Simulation summary

Q: What does rev-vdW-DF2 give for Al(C<sub>2</sub>H<sub>5</sub>)<sub>2</sub>I* → Al(C<sub>2</sub>H<sub>5</sub>)<sub>2</sub>* + I* on the Al-terminated θ-CuAl<sub>2</sub>(001) surface?
A: The Al-I distance in the transition state (breaking bond) is 3.34 Å, the magnitude of the transition state's imaginary frequency (rigid slab) is 32 cm-1 and the zero-point correction to the forward barrier is -0.02 eV.

Task: estimate the transition-state theory on rev-vdW-DF2//r2SCAN+rVV10 (no better than guessing on published processes) result for the initial uptake of bis(ethylcyclopentadienyl)ruthenium after the inhibitor butylamine (100 Pa; a full layer wherever it stays) on bare (100)-oriented TiN relative to amorphous Si<sub>3</sub>N<sub>4</sub> with surface group densities of 4.3 nm⁻² for NH<sub>2</sub> and 4.3 nm⁻² for NH (precursor pressure at the surface 10 Pa) (remark: this method missed its lab check on sticking probabilities; first steps on ideal surfaces, not a film's selectivity; one patch of a glass that a learned potential made; the slab has a lower form; this approach missed its lab check on selectivity; uptake on Si3N4 is rough; uptake on TiN(100) is rough).
Answer: log10 of the uptake rate on TiN(100) over that on Si3N4 (150 °C) -9.8, log10 of the uptake rate on TiN(100) over that on Si3N4 (250 °C) -7.8 and log10 of the uptake rate on TiN(100) over that on Si3N4 (350 °C) -6.5

Q: What does rev-vdW-DF2 give for a (011) slab of orthorhombic rhodium silicide (RhSi) (Pnma, #62) (outer planes as cut: Si2/Rh2/Rh2/Si2 at depths of 0.0/0.7/1.0/1.7 Å, axes: 5.6 × 3.1 × 6.4 Å) (remark: not checked against measurements)?
A: The surface energy is 1.7 J/m².

Task: estimate the r²SCAN result for an O atom (bonded to 2 In, 1 Ga and 1 Zn; 3.46 Å from the defect) at interstitial H (charge -1; as a hydroxyl; nearest metals Zn at 2.3 Å, Ga at 2.4 Å, Ga at 2.4 Å, In at 2.8 Å and In at 2.9 Å) in non-crystalline In–Ga–Zn oxide with [In]:[Ga]:[Zn] = 2:2:1 (remark: not checked against measurements; a learned potential made the glass; it may ionize in a larger cell; metals trap two of the electrons, and in HSE06 such forms are almost never as stable as charge +1; without the cell's charged background, about 0.2 eV higher per unit of positive charge; with the core hole its sign may differ).
Answer: initial-state O 1s binding-energy shift (relative to its element's mean in the defect-free film) 0.01 eV and initial-state O 1s binding-energy shift (relative to the same atom without the defect) -0.48 eV